{"formula": "ordered NaTa₀.₂₅Nb₀.₇₅N₂", "sg": "R-3m", "xc": "DFT-r2SCAN", "ab-plane effective electron mass [mₑ]": 0.61, "electron effective mass along c [mₑ]": 1.3}